Calculated properties

With rev-vdW-DF2//r2SCAN+rVV10, we obtain for the reaction PH3(g) → PH2* + H* (dissociative adsorption; PH2 goes to the Al adatom and H to the N rest atom) at an adatom and the nearest rest atom (bare Al and bare N) on clean (2×2)-reconstructed AlN(000-1) with aluminum adatoms (periodic surface cell, 1.00 nm²) (remark: not checked against measurements) an adsorption energy before reaction (negative if bound) of -1.05 eV and a reaction energy ΔE, separated reactants → product of -2.81 eV.
With PW6B95-D3(BJ)//ωB97X-D3(BJ), we obtain for the gas-phase formation of Hf(CH3)4 and Al(CH3)2F from Hf(CH3)3F and Al(CH3)3 via ligand exchange (remark: not checked against measurements) a ΔH_r(T = 298 K) of 38.2 kJ mol⁻¹.
With G0W0@ωB97X-D3(BJ)//ωB97X-D3(BJ), we obtain for gaseous Fe(C4H6)(CO) (name: (butadiene)(carbonyl)iron) (remark: not checked against measurements; spin-contaminated) a BE of occupied level 1 (levels counted from the highest, degeneracies grouped) of 7.1 eV, a BE of occupied level 2 (levels counted from the highest, degeneracies grouped) of 7.2 eV, a BE of occupied level 3 (levels counted from the highest, degeneracies grouped) of 7.5 eV, a BE of occupied level 4 (levels counted from the highest, degeneracies grouped) of 7.7 eV, a BE of occupied level 5 (levels counted from the highest, degeneracies grouped) of 8.6 eV and a BE of occupied level 6 (levels counted from the highest, degeneracies grouped) of 8.9 eV.
With DFT (PBEsol), we obtain for Hf0.5Zr0.5O2 in the tetragonal P42/nmc phase with 3.12% calcium and 3.12% tungsten substitution on the cation sublattice (zero external stress, random alloy modelled by one Hf15Zr15CaWO64 SQS) (remark: not checked against measurements) a minimum pseudocubic lattice parameter of 5.063 Å, an intermediate pseudo-cubic cell parameter of 5.075 Å and a longest pseudocubic lattice parameter of 5.177 Å.